Computed values

Within r²SCAN, a Ga atom (neighbours O at 1.83, 1.84, 1.85 and 1.86 Å; nearest metal Ga at 2.99 Å; 4.79 Å from the defect) at an O vacancy holding one H (charge 0; as H on metal; the missing O was bonded to 1 Ga and 3 Zn; nearest metals Zn at 1.8 Å, Ga at 1.9 Å, Zn at 1.9 Å, Zn at 2.0 Å and Zn at 3.7 Å) in amorphous gallium-zinc oxide (1:1 Ga:Zn) (remark: not checked against measurements; a learned potential made the glass; it may ionize in a larger cell; this method's Ga and In couplings were 30 to 70% too small in two measured radicals; the isotropic part lacks core polarization; this form is never the stable one in HSE06) is found to have an isotropic ⁶⁹Ga hyperfine coupling of 83.7 MHz, a principal ⁶⁹Ga hyperfine value (smallest in size) of 81.2 MHz, a principal ⁶⁹Ga hyperfine value (middle in size) of 81.6 MHz and a principal ⁶⁹Ga hyperfine value (largest in size) of 88.3 MHz.